DFT results

formula	symmetry	case	theory	remark	result
monoclinic La6P5S	No. 12	neutral point defect Vac_P (site 3 of 3), 36-atom host supercell, chemical potentials taken from the elemental phases	PBEsol	doubtful	E_form 3.35 eV
monoclinic ordered InAs0.4Sb0.6	No. 8	(010) face, thickness t = 9.0 Å	SevenNet-l3i5 (machine-learned potential)	-	surface energy γ 0.31 J m-2
tetragonal Hf3RhCo2 intermetallic	No. 123	(110) face, thickness t = 8.9 Å	PBEsol+DMFT	-	largest long-lived d-shell local moment in the paramagnetic state 0.463 Bohr magnetons; maximum equal-time d-shell moment 1.512 Bohr magnetons; QP mass enhancement 1.456
monoclinic BaCuSn intermetallic	No. 12	(110) face, thickness t = 16.6 Å	LDA	-	DOS near E_F (about ±0.2 eV) 0.480 states/eV per atom
trigonal ordered Hf0.25Zr0.75S0.25Te1.75	No. 156	point defect Lu_Hf, sublattice concentration 1/4	r²SCAN+D3(BJ)	-	substitutional energy -0.66 eV
trigonal strontium lanthanum palladium arsenide SrLaPd2As2	No. 164	(11-20) face, thickness t = 8.6 Å	mTASK	-	electron work function 3.33 eV
monoclinic NpSeO5	No. 11	atomically thin sheet, number of layers: 2	rVV10	doubtful	cleaving energy 0.49 J m-2
ZrSe2Cl2	C2/m	-	LDA	doubtful: it includes the strain energy of another functional's geometry	E_form -1.46 eV per atom
tetragonal CaMnAsH	No. 129	-	PBEsol	-	polycrystalline transverse sound velocity 3.214 km/s; θ_D from elastic constants 433.5 K
tetragonal NpSbTe	No. 129	neutral point defect Te_Sb, 24-atom host supercell, chemical potentials taken from the elemental phases	r2SCAN	doubtful: it includes the strain energy of another functional's geometry	E_form -1.46 eV
BaSO4	Pnma	-	r²SCAN+D3(BJ)	-	calculated direct gap E_g,dir 7.154 eV
Y2Pt6P	R-3m	(0001) surface, 17.0 Å film	N12	-	DOS near E_F (about ±0.2 eV) 0.327 states/eV per atom
tetragonal RuPt12Pd3 intermetallic	No. 123	-	PBEsol	-	lattice parameter a 3.893 Å; length of lattice vector c 15.63 Å
ilmenite NiTiO3	No. 148	point defect Ir_Ni, sublattice concentration 1/8	BEEF-vdW	-	total spin moment m_s of the cell 13 Bohr magnetons; highest spin moment of any atom 1.481 Bohr magnetons
tetragonal ordered Rb0.5Li0.5Cl	No. 129	point defect Br_Cl (4-fold site), 12.5% Br-doped	HSE06	-	calculated largest energy gap near the Fermi level 5.571 eV; calculated HOMO-LUMO gap 5.571 eV
hexagonal yttrium rhodium silicide YRh6Si4	No. 187	neutral point defect Vac_Si (9-fold site), cell size N_atoms = 33	r2SCAN	-	DOS near E_F (about ±0.4 eV) 0.447 states/eV per atom
tetragonal ordered Ge0.125Si0.875	No. 121	point defect P_Si (site 2 of 3), sublattice concentration 1/28	r2SCAN	-	lattice parameter a 5.469 Å; length of lattice vector c 10.82 Å; ⟨d⟩ from the doped site to its 4 NNs 2.341 Å; relative change in volume per atom -0.802 %
Rb2HgGeSe4	-	(001)-oriented slab, ca. 14 Å thick, in the ordered crystal's own setting, outermost Se sites occupied by S	PBEsol	-	avg. NN distance r_NN 2.601 Å; z_max − z_min of the atomic positions 13.14 Å; substituent–host NN distance in the slab 2.176 Å
cubic CoAgAl2 intermetallic	No. 225	(110) face, thickness t = 8.5 Å	r2SCAN	-	DOS near E_F (about ±0.2 eV) 0.487 states/eV per atom
ullmannite-type IrSbS	-	-	HSE06	-	calculated E_gap 2.22 eV
trigonal W2AgCuAl8 intermetallic	No. 149	-	vdW-DF2	-	DOS near E_F (about ±0.4 eV) 0.502 states/eV per atom
Sr3MgIn2	P4/mmm	-	vdW-DF-cx	doubtful: it includes the strain energy of another functional's geometry	E_form -0.42 eV per atom
BaSr2Au6	P6/mmm	-	PBEsol	-	E_form -0.66 eV per atom
beta-Nb2C	-	point defect La_Nb, sublattice concentration 1/18	PET-OMat-S (machine-learned potential)	-	substitutional energy 2.99 eV